First-principles data

Compound, Symmetry, System, Theory, Remark, Result, measured
ordered Ti0.5Zr0.5O2, P4/nbm, -, LDA, doubtful: it includes the strain energy of another functional's geometry, E_f -3.7 eV/atom, ZrTiO4 (Pbcn): formation enthalpy -2024.1 kJ/mol (298 K)
B3 BeS(110) surface, -, 20.7 Å slab, PBE, -, VBM depth below vacuum 6.5 eV, -
CGePb2, R3m, -, PET-MAD-S 1.6 (machine-learned potential), -, single-crystal elastic constant C44 21.89 GPa, -
ordered Zr0.5Ti0.5N, R-3m, "neutral Ti vacancy defect (Vac_Ti), 32-atom cell, μi = μi(pure element)", MACE-MPA-0 (machine-learned potential), -, formation enthalpy 3.5 eV, -
monoclinic CoGe, -, -, PET-OMat-S (machine-learned potential), -, E_f -0.2 eV/atom, -
CGe3Si4, P-43m, "Al dopant on a Si site (Al_Si), x_Al = 12.5%", PBEsol, -, lattice parameter a 5.249 Å; average distance from the dopant site to its nearest neighbor 2.019 Å; relative change in volume per atom 0.910 %, -
CoNiSi4(100) surface, P4/nmm, 7.5 Å slab, PBEsol, -, N(E) within ~0.2 eV of EF 0.408 states/eV per atom, -
ordered Sn0.5Si0.5O2(100) surface, P-421m, 6.8 Å slab, r2SCAN, -, conduction band minimum below the vacuum level 5.2 eV, -
In3Ga9TeSe2S9, P31m, -, r²SCAN+rVV10, -, harmonic mean of the directional hole effective masses 0.392 m_e, -
Ni4Si3Ti, R3, -, AM05, -, average volume per atom 12 Å³/atom, -
wurtzite CdTe(11-20) surface, P63mc, 13.8 Å slab, optB88-vdW, -, surface energy 0.3 J/m2, -
SnGe, Pmma, "(001) surface, 18.8 Å film, hydrogen-capped", PBE+D3(BJ), -, WF 4.5 eV, -